Computed values

1. Hf5In (space group P-62m), (10-10) surface, 4.7 Å film: hybrid DFT (HSE06) (remark: doubtful: it includes the strain energy of another functional's geometry) E_surf 2.20 J/m2